{"formula": "glassy ZrSiO₄", "case": "one H2 molecule, at one cell's bottleneck, in a ring of 5 Zr, 2 Si and 7 O atoms, centred 1.37 Å from the nearest atom of the undisturbed glass, closest contact H to O 1.92 Å", "xc": "r2SCAN+rVV10", "remark": "a learned potential made the glass; bonds of the glass change", "hopping distance for the barrier crossing [Å]": 4.3, "maximum net displacement of a glass atom in the jump over the barrier [Å]": 1.1, "hopping barrier for that one jump from its shallower minimum, using coarser settings [eV]": 0.29, "activation energy for that single hop out of the deeper well (coarser computational settings) [eV]": 1.08}